We ran r2SCAN meta-GGA on NaHg5 (Cmmm) and found that its average Na Bader charge is 0.84 e and its average Hg Bader charge is -0.17 e.